Computed values

Mg$_{2}$ZnTe$_{3}$ in Cmc2$_{1}$ was studied in HSE, where its calculated minimum direct band gap equals 3.03 eV and its calculated E$_{g}$ (with SOC) equals 2.73 eV.
lanthanum orthoferrite (LaFeO$_{3}$) was studied in r2SCAN+U+rVV10, where its calculated minimum direct band gap equals 2.69 eV.
Within HSE, CaLu$_{2}$Te$_{4}$ in P2/m is found to have a calculated minimum direct band gap of 1.22 eV.
Within HSE, Sr$_{3}$MgO$_{4}$ in Amm2 is found to have a calculated minimum direct band gap of 3.81 eV.